Simulation summary

Within PBE, the (110) face of manganese platinum antimonide (MnPtSb) in #216 (6.6 Å film) is found to have a largest spin moment on one atom of 3.966 μB. The point defect F_O (site 5 of 5) in Al₂GeO₇Si in #8 (3.57% F) was studied in r2SCAN (remark: doubtful: differences from other cells or methods may come from unequal k-meshes, smearings or other settings), where its largest spin moment on one atom equals 0.177 μB. Within PBE, C substituting for N (next to 2 B) in a sheet of AlBN2 (1 in 16) is found to have a largest spin moment on one atom of 0.286 μB. strontium cadmium iridium oxide (Sr₃CdIrO₆) in #167 was studied in PBEsol, where its largest spin moment on one atom equals 0.562 μB. The (11-20) face of EuGeN₂ in #156 (3.5 Å film) was studied in PBEsol, where its largest spin moment on one atom equals 6.493 μB. Within PBE, niobium zirconium titanium oxide (Nb₂ZrTiO₈) in #139 is found to have a largest spin moment on one atom of 0.571 μB. Within RPBE, Cs2AgTiF6 in Fm-3m is found to have a largest spin moment on one atom of 0.905 μB. The point defect v_Ti⁰ in rhombohedral BaO₃Ti (35-atom cell) was studied in PBEsol, where its largest spin moment on one atom equals 0.208 μB.